Formula & Symmetry & Method & Bulk modulus [GPa] \\
\hline
hexagonal Ga$_{3}$Ge$_{2}$NiSc$_{3}$ & No. 189 & DFT-HSE06 & 101 \\